Simulation summary

At the HSE06 level, an H-decorated N dangling bond with two Si neighbours near the interface of Si3N4 on the polar surfaces of Al0.25Ga0.75N (3.3 Å into amorphous Si3N4 from interface 1 (metal-polar Al0.25Ga0.75N(0001)/Si3N4)) (remark: one site in one model; the defect moves or rebonds away from this site; a lower structure may be missing; not checked against measurements) shows a H dissociation energy to an interstitial site 5.7 Å into a-Si3N4, midgap EF of Al0.25Ga0.75N (positive if bound) of 1.32 eV and a H passivation (binding) energy vs. interstitial H at 5.7 Å depth in amorphous Si3N4, EC − EF = 0 in Al0.25Ga0.75N, positive if bound of -1.22 eV.